DFT results

With r²SCAN+rVV10, we obtain for a (1 0 0) slab of tetragonal CoRu3Sc4 (No. 139) (4.4 Å thick layer) a density of states within about 0.2 eV of the Fermi level of 0.739 states/eV per atom, a spin polarisation near the Fermi level of -28.12 % and a largest spin moment on one atom of 1.903 μB.